First-principles data

Compound, Space group, Method, Remark, net spin moment [Bohr magnetons per atom]
Cs2SiAs2, P4_2/mcm, r2SCAN+rVV10, -, 0.00
YNb4Se8, P63/mmc, r2SCAN+rVV10, the magnetic order is undecided, 0.04
Zn5OS4, P1, r²SCAN, -, 0.00
TaW4, I4/m, PBEsol, -, 0.00
NaInTe, Pnma, r²SCAN, -, 0.00
Ta3Si, Cmcm, r²SCAN, -, 0.00
BaPa2Re2N8, Pmma, r2SCAN+rVV10, the magnetic order is undecided, 0.00
Pt5In3, Pbam, r²SCAN, -, 0.00